Q: What does PBE give for CdSb$_{4}$ (P2$_{1}$/c)?
A: The lowest zone-centre optic mode frequency (negative when imaginary) is 14.50 cm-1.

Q: What does SevenNet-l3i5 (machine-learned potential) give for TaWGeSi$_{3}$ (Amm2)?
A: The lowest zone-centre optic mode frequency (negative when imaginary) is 78.23 cm-1.

Q: What does PET-OMat-S+D3(BJ) (machine-learned potential) give for InGaSeTe (Cm)?
A: The lowest zone-centre optic mode frequency (negative when imaginary) is 35.24 cm-1.

Q: What does PET-OMAD-S (machine-learned potential) give for Hf5C2N3 (R-3m)?
A: The lowest zone-centre optic mode frequency (negative when imaginary) is 78.12 cm-1.

Q: What does PET-OMAD-S+D3(BJ) (machine-learned potential) give for W$_{2}$Mo$_{3}$S$_{3}$Se$_{7}$ (Cm)?
A: The lowest zone-centre optic mode frequency (negative when imaginary) is 53.14 cm-1.

Task: estimate the PET-OMat-S (machine-learned potential) result for CoNiGeSi (P2$_{1}$).
Answer: lowest zone-centre optic mode frequency (negative when imaginary) 125.6 cm-1

Task: estimate the PBE+D3(BJ) result for SnPtS2Se2 (Pm).
Answer: lowest zone-centre optic mode frequency (negative when imaginary) 91.70 cm-1

Q: What does PET-OMat-S (machine-learned potential) give for PbSi3C4 (P3m1)?
A: The lowest zone-centre optic mode frequency (negative when imaginary) is 84.11 cm-1.